DFT results

formula  case  functional  remark  harm. freq. [cm^-1]
α-cristobalite SiO₂(101) surface with 4.9 NH₂/nm²  band of the Si-N stretch of NH2 bonded to Si (one mode per cell) at the reacting site before the step N-H* + SiMe3(NMe2) → N-SiMe3* + HNMe2, 1.6 nm² cell  DFT (PBEsol)  such values missed their lab check in r2SCAN+rVV10; one of several forms of this termination  863